[r²SCAN] O-site F in amorphous In-Ga mixed oxide ([In]:[Ga] = 1:2), O site, original bond lengths 1.78 Å (Ga), 2.05 Å (In), 2.12 Å (In), Fermi energy at the CBM, relative to ½F2 and ½O2 (remark: a learned potential made the glass; not checked against measurements; one site in one model): formation energy (charge +1) = -0.83 eV
[optB88-vdW//rev-vdW-DF2] NH2N_ads on molybdenum (111) (remark: the same calculation in rev-vdW-DF2 missed its lab check): formation energy (against NH3(g) and H2(g)) = 0.08 eV
[HSE] interstitial N2 molecule in a-InGaZnO of composition In:Ga:Zn = 3:2:1, averaged over sites adjacent to voids, E_F at the CBM, relative to N2 gas (remark: a learned potential made the glass; not checked against measurements; without dispersion): formation energy (charge 0) = 1.55 eV
[HSE] +2 charge state of the peroxide created when holes self-trap in amorphous InGaZnO4, in a few-Å radius around an O site at the VB edge (original nearest neighbors Zn 1.91 Å, In 2.04 Å, In 2.10 Å), E_F at the CB edge, perfect film as reference (remark: a learned potential made the glass; not checked against measurements, and a related check on crystals missed; one site in one model): formation energy (charge +2) = 3.10 eV
[RPBE//rev-vdW-DF2] SiClF2 adsorbed on Co/Si-terminated CoSi2(110) (remark: the same calculation in rev-vdW-DF2 missed its lab check): formation energy (against HF(g), SiH4(g), HCl(g) and H2(g)) = -3.25 eV
[RPBE//rev-vdW-DF2] NHN_ads on rhodium (211) (remark: the same calculation in rev-vdW-DF2 missed its lab check): formation energy (against NH3(g) and H2(g)) = 1.86 eV
[rev-vdW-DF2] SiClN(C(CH3)(NCH3))(CH3) adsorbed on Ni/Si-terminated NiSi(010) (axes b < a < c) (remark: this method missed its lab check; some starts fell apart, so it may be short-lived): formation energy (against CH4(g), NH3(g), SiH4(g), HCl(g) and H2(g)) = 0.92 eV
[rev-vdW-DF2] Ni(cyclo[CCHCHCHCH])(NO) adsorbed on Al/Ni-terminated NiAl(110) (remark: this method missed its lab check): formation energy (against Ni(s), CH4(g), NH3(g), H2O(g) and H2(g)) = 8.06 eV
[HSE] O-site F in amorphous Ga-Zn mixed oxide ([Ga]:[Zn] = 1:1), O site, d(O–Ga) = 1.84, 1.89 Å and d(O–Zn) = 1.91 Å in the pristine structure, E_F = E_CBM, chemical potentials from ½F2 and ½O2 (remark: a learned potential made the glass; not checked against measurements; one site in one model; includes a lasting rearrangement of the glass): formation energy (charge +1) = 0.04 eV, formation energy (charge -1) = 0.18 eV
[rev-vdW-DF2] Ta(NH3)Cp(CO) adsorbed on N-terminated ε-TaN(10-11) (remark: this method missed its lab check): formation energy (against Ta(s), CH4(g), H2O(g), NH3(g) and H2(g)) = 2.89 eV
[HISS] O-site N in amorphous In-Zn mixed oxide ([In]:[Zn] = 2:1), O site, host d(O–In) = 2.07, 2.15, 2.23, 2.52 Å, E_F = E_CBM, μ = ½E(N2) and ½E(O2) (remark: a learned potential made the glass; not checked against measurements, and a related check on crystals missed; one site in one model): formation energy (charge +1) = 5.25 eV, formation energy (charge -1) = 4.02 eV
[HSE06 (relaxed in HSE06)] O-site F in amorphous In-Ga mixed oxide ([In]:[Ga] = 1:1), O site, original bond lengths 1.84 Å (Ga), 2.02 Å (In), 2.21 Å (In), Fermi energy at the CBM, relative to ½F2 and ½O2 (remark: a learned potential made the glass; not checked against measurements; one site in one model): formation energy (charge +1) = -0.87 eV, formation energy (charge -1) = 0.26 eV
[HISS] interstitial C near the interface of SiO2 with the ±c faces of 4H-SiC, 0.9 Å into the amorphous SiO2 from interface 2, the C face, (000-1), of 4H-SiC against SiO2, bonded to 2 O + 1 Si at charge +1, bonded to 2 O + 2 Si at charge -2, Fermi level at the VBM of 4H-SiC, against graphite (remark: one site in one model; includes a wider rearrangement of the stack; the defect moves or rebonds away from this site; not checked against measurements): formation energy (charge +1) = 2.36 eV
[HSE06 (relaxed in HSE06)] substitutional F at the O site in a-InGaZnO with In:Ga:Zn = 1:4:1, O site originally coordinated by three Ga at 1.83, 1.87 and 1.97 Å, Fermi level at the CBM, relative to ½F2 and ½O2 (remark: a learned potential made the glass; not checked against measurements; one site in one model; the ion has left its site, so it's more like an interstitial near a neutral vacancy): formation energy (charge -1) = 0.73 eV
[r2SCAN+rVV10//rev-vdW-DF2] tailed-C7 adsorbed on Ir(211), tailed-C7: a ring of six bare carbon atoms with a seventh on it (remark: the same calculation in rev-vdW-DF2 missed its lab check): formation energy (against CH4(g) and H2(g)) = 12.48 eV
[RPBE//rev-vdW-DF2] CH(SiCl2)CHCHCHCH ring adsorbed on the Si-terminated (011) face of RhSi in the MnP structure (cell setting b < a < c) (remark: the same calculation in rev-vdW-DF2 missed its lab check): formation energy (against HCl(g), SiH4(g), CH4(g) and H2(g)) = 4.27 eV
[rev-vdW-DF2] CH3C(O)2CHC(CH3)O_ads on ruthenium (0001) (remark: this method missed its lab check): formation energy (against CH4(g), H2O(g) and H2(g)) = 4.09 eV
[rev-vdW-DF2] Hf(N(CH3)2)2 adsorbed on Si-terminated HfSi(210) (axes b < c < a) (remark: this method missed its lab check): formation energy (against Hf(s), CH4(g), NH3(g) and H2(g)) = 1.32 eV
[r2SCAN+rVV10//rev-vdW-DF2] CCHCHCHC adsorbed on the Si-terminated (10-11) surface of hexagonal MoSi2 (remark: the same calculation in rev-vdW-DF2 missed its lab check): formation energy (against CH4(g) and H2(g)) = 6.42 eV
[HISS] In_Al point defect close to the interface of amorphous Al2O3 on amorphous InGaZn4O7, 2.1 Å into the amorphous Al2O3 from interface 1, at a site bonded to 4 O, Fermi level at the VBM of amorphous InGaZn4O7, against tetragonal In and fcc Al (remark: one site in one model; a hybrid's energy for a metal is a doubtful reference; not checked against measurements): formation energy (charge 0) = 4.43 eV
[HSE] O_i defect in amorphous Ga-Zn oxide, cation ratio Ga:Zn = 5:1, at a site where it rests at charge 0 as a peroxide ion, with O bonded to Ga at 1.87 Å, and O bonded to Ga at 1.87 Å, Ga at 2.11 Å, Fermi level at the conduction band minimum, against ½O2 (remark: a learned potential made the glass; not checked against measurements, and a related check on crystals missed; a single hole may be bound too weakly; one site in one model; includes a lasting rearrangement of the glass): formation energy (charge -1) = -0.16 eV
[optB88-vdW//rev-vdW-DF2] SiCl3 adsorbed on the Si-terminated Mo3Si(110) surface (remark: the same calculation in rev-vdW-DF2 missed its lab check): formation energy (against HCl(g), SiH4(g) and H2(g)) = -3.83 eV
[HISS] O-site F in amorphous In-Zn mixed oxide ([In]:[Zn] = 1:1), n-type limit (E_F at the CBM), chemical potentials set by ½F2 and ½O2, original first shell of the O site: Zn at 1.97 Å, In at 2.17, 2.17 and 2.22 Å (remark: a learned potential made the glass; not checked against measurements; one site in one model): formation energy (charge +1) = -1.15 eV
[HSE] V_N near the Al0.5Ga0.5N/GaN(0001) interface, with the Al0.5Ga0.5N pseudomorphic, 1.0 Å into the Al0.5Ga0.5N from interface 1, the Ga face, (0001), of GaN against Al0.5Ga0.5N, at a site bonded to 1 Al + 3 Ga, Fermi level at the VBM of GaN, against N2 molecules (remark: one site in one model; not checked against measurements): formation energy (charge +3) = 0.47 eV, formation energy (charge +2) = 0.97 eV, formation energy (charge +1) = 1.40 eV, formation energy (charge 0) = 4.56 eV, formation energy (charge -1) = 7.86 eV